Calculated properties

MACE-MPA-0+D3(BJ) (machine-learned potential) gives monoclinic yttrium gallium oxide (YGaO3) [C2/m] a lowest optical phonon at the zone centre (negative if imaginary) of 50.60 cm⁻¹. rigid-ion Morse (force field) predicts that trigonal magnesium cobalt oxide (Mg3Co5O8) [P3m1] (remark: not the ground state) has a lowest optical phonon at the zone centre (negative if imaginary) of 46.56 cm⁻¹. PBE+D3 gives trigonal magnesium bismuthide a lowest optical phonon at the zone centre (negative if imaginary) of 52.70 cm⁻¹. MACE-MPA-0 (machine-learned potential) gives tetragonal intermetallic MnFeCo3Ni3 [P4mm] a lowest optical phonon at the zone centre (negative if imaginary) of 134.7 cm⁻¹. PBE+D3(BJ) predicts that Al2SeS [P-6m2] has a lowest optical phonon at the zone centre (negative if imaginary) of 25.83 cm⁻¹ and a mean electronic relative permittivity of 6.412. DFT (PBEsol) gives trigonal calcium nitride hydride [P-3m1] (-3% uniaxial strain along [0001], other dimensions held) a lowest optical phonon at the zone centre (negative if imaginary) of 187.2 cm⁻¹ and a mean electronic relative permittivity of 5.776. vdW-DF2 predicts that GaN [P-6m2] (remark: doubtful: it relaxed to a cell whose proportions differ from the given one's by over 8%) has a lowest optical phonon at the zone centre (negative if imaginary) of 41.00 cm⁻¹. PET-OMAD-S (machine-learned potential) predicts that tetragonal cadmium zinc oxide (CdZnO2) [P-4m2] has a lowest optical phonon at the zone centre (negative if imaginary) of 94.19 cm⁻¹. r2SCAN+rVV10 gives 2H-molybdenum ditelluride a lowest optical phonon at the zone centre (negative if imaginary) of 23.60 cm⁻¹. PET-OMat-S (machine-learned potential) predicts that monoclinic Hf3Nb3C2N4 [C2/m] has a lowest optical phonon at the zone centre (negative if imaginary) of 84.06 cm⁻¹. DFT (PBEsol) predicts that delta-tungsten carbide (+3.6% shear strain between [1-100] and [11-20]) has a lowest optical phonon at the zone centre (negative if imaginary) of 590.0 cm⁻¹. PBE+D3(BJ) predicts that 1T-platinum diselenide [P-3m1] (+2% uniaxial strain along [0001]) has a lowest optical phonon at the zone centre (negative if imaginary) of 161.2 cm⁻¹. PET-MAD-S 1.6 (machine-learned potential) predicts that cubic scandium nitride (+2% biaxial strain in the (111) plane) has a lowest optical phonon at the zone centre (negative if imaginary) of 329.6 cm⁻¹. rigid-ion Morse (force field) predicts that tetragonal nickel(II) oxide [P4_2/mmc] (+2% uniaxial strain along [100], other dimensions held) has a lowest optical phonon at the zone centre (negative if imaginary) of 105.9 cm⁻¹. DFT (PBEsol) predicts that CaSnO3 [R-3] (+0.5% uniaxial strain along [0001]) has a lowest optical phonon at the zone centre (negative if imaginary) of 151.1 cm⁻¹, a mean electronic relative permittivity of 3.881, a long-wavelength refractive index (mean over directions) of 1.970 and a birefringence (extraordinary less ordinary index) of -0.090. DFT (PBE) predicts that rocksalt barium telluride (+2.4% uniaxial strain along [001]) has a lowest optical phonon at the zone centre (negative if imaginary) of 70.67 cm⁻¹, a mean electronic relative permittivity of 5.914 and a long-wavelength refractive index (mean over directions) of 2.432. In the lab, unstrained BaTe (Fm-3m) shows a refractive index of 2.44 (at 589 nm). In the lab, unstrained BaTe (rock-salt, Fm-3m) shows an electronic permittivity of 5.3. DFT (LDA) predicts that ZrHfS4 [Pmmn] has a lowest optical phonon at the zone centre (negative if imaginary) of -67.89 cm⁻¹. DFT (PBEsol) gives monoclinic Si2GeN4 [P2_1/m] (+2% uniaxial strain along [010]) a lowest optical phonon at the zone centre (negative if imaginary) of 131.7 cm⁻¹. DFT (r2SCAN) predicts that Ba2LaNbO6 [C2/m] (-3.6% biaxial strain in the (001) plane) has a lowest optical phonon at the zone centre (negative if imaginary) of 100.5 cm⁻¹. WC gives a two-dimensional (2D) nanosheet of lead(II) oxide (+1.5% biaxial strain in its plane) a lowest optical phonon at the zone centre (negative if imaginary) of 79.06 cm⁻¹. DFT (PBEsol) gives orthorhombic GaAl2B2As5 [Imm2] (-2% uniaxial strain along [100]) a lowest optical phonon at the zone centre (negative if imaginary) of 62.22 cm⁻¹. EAM (force field) predicts that D022 tantalum trialuminide [I4/mmm] (+2% uniaxial strain along [110], other dimensions held) has a lowest optical phonon at the zone centre (negative if imaginary) of 109.7 cm⁻¹. GFN1-xTB (tight binding) predicts that fluorite-type cobalt disilicide [Fm-3m] (+1% biaxial strain in the (001) plane) has a lowest optical phonon at the zone centre (negative if imaginary) of 291.1 cm⁻¹. MACE-MPA-0 (machine-learned potential) gives orthorhombic intermetallic AuPb2Sn2 [Ccc2] a lowest optical phonon at the zone centre (negative if imaginary) of 14.73 cm⁻¹. DFT (PBEsol) predicts that a two-dimensional (2D) nanosheet of thallium gallium disulfide (+1% biaxial strain in its plane) has a lowest optical phonon at the zone centre (negative if imaginary) of 47.22 cm⁻¹. MACE-MPA-0 (machine-learned potential) predicts that tetragonal Mn6Zn2CSe [P4/mmm] has a lowest optical phonon at the zone centre (negative if imaginary) of -159.5 cm⁻¹. PET-OMAD-S (machine-learned potential) gives In4GaAlN6 [P3m1] a lowest optical phonon at the zone centre (negative if imaginary) of 49.07 cm⁻¹. DFT (PBEsol) gives cubic barium calcium tin oxide (BaCaSn2O6) [Fm-3m] a lowest optical phonon at the zone centre (negative if imaginary) of -198.0 cm⁻¹. DFT (PBE) gives wurtzite cadmium telluride [P6_3mc] a lowest optical phonon at the zone centre (negative if imaginary) of 25.31 cm⁻¹. SevenNet-l3i5 (machine-learned potential) gives orthorhombic rhenium molybdenum oxide (ReMoO6) [Pmm2] a lowest optical phonon at the zone centre (negative if imaginary) of -140.9 cm⁻¹. DFT (PBEsol) predicts that B3Sb2As [Imm2] (+0.75% biaxial strain in the (001) plane) has a lowest optical phonon at the zone centre (negative if imaginary) of 122.7 cm⁻¹. DFT (PBE) predicts that tetragonal magnesium cadmium tin sulfide (Mg2CdSn2S5) [I4/mmm] has a lowest optical phonon at the zone centre (negative if imaginary) of 41.87 cm⁻¹.